Crystal & Symmetry & Theory & Computed bandgap [eV] \\
\hline
ordered GaP0.4As0.4Sb0.2 & C2 & PBEsol+D3(BJ) & 0.93 \\